Calculated properties

crystal & system & theory & remark & adiabatic ionisation energy [eV] \\
\hline
gaseous BBr2(thf) & name: dibromo(tetrahydrofuran)boron & ωB97M-V//ωB97X-D3(BJ) & not checked against measurements & 4.84 \\